Computed values

| Formula | Space group | Theory | Remark | Result | expt. |
|---|---|---|---|---|---|
| Sn₃CGe₂ | I4̄m2, no. 119 | DFT (PBEsol) | - | electronic density of states near the Fermi level (within about 0.2 eV) 0.166 states/eV per atom | - |
| rhombohedral antimony(III) telluride | - | DFT-LDA | doubtful: the gap is so narrow that the bands may be crossed or inverted | calculated band gap 0.06 eV | band gap = 0.3 eV (rhombohedral) |